r2SCAN meta-GGA predicts that TbPtSn (space group Pnma) has an elastic constant (C44) of 54.7 GPa, an elastic constant (C55) of 45.3 GPa and an elastic constant (C66) of 43.8 GPa.
r2SCAN meta-GGA predicts that iridium sulfide (Ir3S4) (space group C2/m) has an elastic constant (C44) of 97.0 GPa, an elastic constant (C55) of 88.3 GPa, an elastic constant (C66) of 84.0 GPa, an elastic constant (C15) of 21.2 GPa, an elastic constant (C25) of -23.5 GPa and an elastic constant (C35) of -10.4 GPa.
r²SCAN+rVV10 predicts that CuSO3 (space group C2/m) has an elastic constant (C46) of 4.6 GPa.
r²SCAN+rVV10 gives TiK2TeS2 (space group Cmcm) an elastic constant (C11) of 34.7 GPa, an elastic constant (C12) of 16.0 GPa, an elastic constant (C13) of 10.4 GPa, an elastic constant (C22) of 49.3 GPa, an elastic constant (C23) of 19.5 GPa and an elastic constant (C33) of 77.3 GPa.
r2SCAN meta-GGA gives La4O4Se2S (space group Amm2) an elastic constant (C44) of 45.1 GPa, an elastic constant (C55) of 15.0 GPa and an elastic constant (C66) of 46.9 GPa.
r2SCAN meta-GGA predicts that calcium gallium germanide (CaGa2Ge2) (space group P-3m1) has an elastic constant (C11) of 113 GPa, an elastic constant (C12) of 44.6 GPa, an elastic constant (C13) of 31.1 GPa, an elastic constant (C33) of 87.0 GPa, an elastic constant (C44) of 3.5 GPa and an elastic constant (C14) of -4.0 GPa.
r2SCAN meta-GGA predicts that intermetallic IrPd2Zn8 (space group Immm) has an elastic constant (C44) of 48.4 GPa, an elastic constant (C55) of 74.3 GPa and an elastic constant (C66) of 29.2 GPa.
r2SCAN meta-GGA predicts that BaRh2Zn3 (space group Cmcm) has an elastic constant (C11) of 106 GPa, an elastic constant (C12) of 68.6 GPa, an elastic constant (C13) of 49.3 GPa, an elastic constant (C22) of 125 GPa, an elastic constant (C23) of 87.2 GPa and an elastic constant (C33) of 140 GPa.
r2SCAN meta-GGA predicts that tungsten digermanide (WGe2) (space group Pnma) has an elastic constant (C11) of 321 GPa, an elastic constant (C12) of 104 GPa, an elastic constant (C13) of 98.5 GPa, an elastic constant (C22) of 318 GPa, an elastic constant (C23) of 111 GPa and an elastic constant (C33) of 408 GPa.
r2SCAN meta-GGA predicts that beta-Al2TiO5 (space group Cmcm) has an elastic constant (C11) of 373 GPa, an elastic constant (C12) of 148 GPa, an elastic constant (C13) of 167 GPa, an elastic constant (C22) of 353 GPa, an elastic constant (C23) of 89.4 GPa and an elastic constant (C33) of 313 GPa.
r2SCAN meta-GGA gives Ca2PdSi3 (space group P6/mmm) an elastic constant (C11) of 198 GPa, an elastic constant (C12) of 62.5 GPa, an elastic constant (C13) of 31.0 GPa, an elastic constant (C33) of 95.2 GPa and an elastic constant (C44) of 38.2 GPa.
r²SCAN+rVV10 gives C2H5KN3O3PS2 (space group P-1) an elastic constant (C44) of 9.3 GPa, an elastic constant (C55) of 10.8 GPa, an elastic constant (C66) of 14.8 GPa, an elastic constant (C14) of 2.7 GPa, an elastic constant (C15) of 4.0 GPa and an elastic constant (C16) of 8.1 GPa.
r²SCAN+rVV10 gives C7H8CuIN2O2 (space group P-1) an elastic constant (C44) of 16.8 GPa, an elastic constant (C55) of 10.2 GPa, an elastic constant (C66) of 8.1 GPa, an elastic constant (C14) of -0.1 GPa, an elastic constant (C15) of -0.4 GPa and an elastic constant (C16) of -0.2 GPa.
r2SCAN meta-GGA gives molybdenum manganese gallium nitride (MoMn2GaN) (space group P4/mmm) an elastic constant (C11) of 243 GPa, an elastic constant (C12) of 94.5 GPa, an elastic constant (C13) of 102 GPa, an elastic constant (C33) of 409 GPa, an elastic constant (C44) of 73.8 GPa and an elastic constant (C66) of 85.4 GPa.
r2SCAN meta-GGA predicts that intermetallic Ti2Ta3Al3 (space group Pmmm) has an elastic constant (C44) of 94.9 GPa, an elastic constant (C55) of 127 GPa and an elastic constant (C66) of 113 GPa.
r2SCAN meta-GGA predicts that VFeCoNi (space group Pmmm) has an elastic constant (C11) of 240 GPa, an elastic constant (C12) of 129 GPa, an elastic constant (C13) of 142 GPa, an elastic constant (C22) of 315 GPa, an elastic constant (C23) of 153 GPa and an elastic constant (C33) of 263 GPa.
r2SCAN meta-GGA predicts that intermetallic LaMg5Pd2 (space group Immm) has an elastic constant (C44) of 16.0 GPa, an elastic constant (C55) of 17.8 GPa and an elastic constant (C66) of 38.0 GPa.
r²SCAN+rVV10 gives barium oxide (BaO) (space group P63/mmc) an elastic constant (C11) of 76.2 GPa, an elastic constant (C12) of 69.5 GPa, an elastic constant (C13) of 39.4 GPa, an elastic constant (C33) of 118 GPa and an elastic constant (C44) of 26.3 GPa.
r2SCAN meta-GGA gives Ca2Cu2Ga (space group Immm) an elastic constant (C11) of 105 GPa, an elastic constant (C12) of 56.9 GPa, an elastic constant (C13) of 28.5 GPa, an elastic constant (C22) of 90.3 GPa, an elastic constant (C23) of 26.6 GPa and an elastic constant (C33) of 86.5 GPa.
r2SCAN meta-GGA gives ZrMn6GaGe5 (space group P-6m2) an elastic constant (C11) of 286 GPa, an elastic constant (C12) of 73.3 GPa, an elastic constant (C13) of 61.2 GPa, an elastic constant (C33) of 280 GPa and an elastic constant (C44) of 89.5 GPa.
r2SCAN meta-GGA predicts that silver arsenate (Ag3AsO4) (space group C2/c) has an elastic constant (C44) of 11.8 GPa, an elastic constant (C55) of 16.6 GPa, an elastic constant (C66) of 19.3 GPa, an elastic constant (C15) of -0.9 GPa, an elastic constant (C25) of 1.3 GPa and an elastic constant (C35) of 4.7 GPa.
r2SCAN meta-GGA predicts that barium strontium niobium oxide (Ba3SrNb2O9) (space group P63/m) has an elastic constant (C11) of 164 GPa, an elastic constant (C12) of 76.4 GPa, an elastic constant (C13) of 63.0 GPa, an elastic constant (C33) of 104 GPa and an elastic constant (C44) of 38.2 GPa.
r2SCAN meta-GGA predicts that osmium disilicide (OsSi2) (space group C2/m) has an elastic constant (C46) of 20.5 GPa.
r²SCAN+rVV10 gives C14H15O22S4Sc3 (space group P-1) an elastic constant (C24) of 4.1 GPa, an elastic constant (C25) of -1.3 GPa, an elastic constant (C26) of -11.2 GPa, an elastic constant (C34) of 0.6 GPa, an elastic constant (C35) of 0.6 GPa and an elastic constant (C36) of -3.7 GPa.
r2SCAN meta-GGA gives yttrium rhodium boride (Y3RhB7) (space group Cmcm) an elastic constant (C11) of 343 GPa, an elastic constant (C12) of 84.3 GPa, an elastic constant (C13) of 82.6 GPa, an elastic constant (C22) of 332 GPa, an elastic constant (C23) of 76.9 GPa and an elastic constant (C33) of 380 GPa.
r2SCAN meta-GGA predicts that intermetallic YNi4Zn (space group Cmmm) has an elastic constant (C11) of 244 GPa, an elastic constant (C12) of 103 GPa, an elastic constant (C13) of 105 GPa, an elastic constant (C22) of 237 GPa, an elastic constant (C23) of 88.6 GPa and an elastic constant (C33) of 284 GPa.
r²SCAN+rVV10 gives Cd2ZrF8·6H2O (space group C2/c) an elastic constant (C44) of 14.1 GPa, an elastic constant (C55) of 14.3 GPa, an elastic constant (C66) of 22.7 GPa, an elastic constant (C15) of -0.4 GPa, an elastic constant (C25) of -2.6 GPa and an elastic constant (C35) of 1.9 GPa.
r2SCAN meta-GGA gives strontium ruthenium oxide (Sr4Ru2O9) (space group P321) an elastic constant (C11) of 170 GPa, an elastic constant (C12) of 69.4 GPa, an elastic constant (C13) of 63.4 GPa, an elastic constant (C33) of 131 GPa, an elastic constant (C44) of 50.0 GPa and an elastic constant (C14) of 0.0 GPa.
r2SCAN meta-GGA gives intermetallic MgAg2Bi (space group P4/mmm) an elastic constant (C11) of 72.2 GPa, an elastic constant (C12) of 65.3 GPa, an elastic constant (C13) of 59.6 GPa, an elastic constant (C33) of 82.2 GPa, an elastic constant (C44) of 26.9 GPa and an elastic constant (C66) of 22.5 GPa.
r²SCAN+U gives Mn3P4O14 (space group P1) an elastic constant (C11) of 113 GPa, an elastic constant (C12) of 41.1 GPa, an elastic constant (C13) of 36.1 GPa, an elastic constant (C22) of 130 GPa, an elastic constant (C23) of 31.0 GPa and an elastic constant (C33) of 50.4 GPa.
r2SCAN meta-GGA gives intermetallic Rh4Ir4Pt (space group I4/mmm) an elastic constant (C11) of 583 GPa, an elastic constant (C12) of 156 GPa, an elastic constant (C13) of 229 GPa, an elastic constant (C33) of 521 GPa, an elastic constant (C44) of 221 GPa and an elastic constant (C66) of 147 GPa.
r2SCAN meta-GGA predicts that Ca2In3Sn3 (space group Pmmm) has an elastic constant (C44) of 12.9 GPa, an elastic constant (C55) of 19.0 GPa and an elastic constant (C66) of 17.0 GPa.